the gas-phase reaction Ru(CO)4(OH2) → Ru(CO)4 + H2O was studied in a collision-limit estimate on PBE0-D3(BJ) (remark: not checked against measurements; at the collision or kT/h limit), where its log10 of an upper bound on the high-pressure rate constant in s⁻¹ (200 °C) equals 13.0 and its log10 of an upper bound on the high-pressure rate constant in s⁻¹ (300 °C) equals 13.1.
Within a collision-limit estimate on r2SCAN-D4//PBE0-D3(BJ), the gas-phase reaction HfCl4(NH2Me) → HfCl4 + MeNH2 (remark: not checked against measurements) is found to have a log10 of an upper bound on the high-pressure rate constant in s⁻¹ (200 °C) of 6.4, a log10 of an upper bound on the high-pressure rate constant in s⁻¹ (300 °C) of 8.3 and a log10 of an upper bound on the high-pressure rate constant in s⁻¹ (400 °C) of 9.7.